First-principles data

Within optB86b-vdW on r2SCAN geometries, dissolved Be in IrO2 (P42/mnm) (rich limits set by the pure elements or spontaneous vacancies, ignoring other compounds) (remark: not checked against measurements) is found to have an Ir-rich equilibrium activation enthalpy of interstitial diffusion, with its most stable site as the zero of energy of 1.78 eV and an O-rich equilibrium activation enthalpy of interstitial diffusion, with its most stable site as the zero of energy of 4.61 eV.
Dissolved Ta in TiSi2 (Cmcm) (rich limits set by the pure elements or spontaneous vacancies, ignoring other compounds) was studied in r2SCAN (remark: not checked against measurements), where its Ti-rich equilibrium activation enthalpy of interstitial diffusion, with its most stable site as the zero of energy equals 6.18 eV and its Si-rich equilibrium activation enthalpy of interstitial diffusion, with its most stable site as the zero of energy equals 7.56 eV.